Simulation summary

Within r2SCAN+rVV10, Co2FeAl (110)/SrTiO3 (110) is found to have a shortest distance across of 1.89 Å and an interface dipole of 0.840 eV.
Al (111)/BaTiF6 (11-20) was studied in r2SCAN+rVV10, where its shortest distance across equals 1.91 Å and its interface dipole equals -0.487 eV.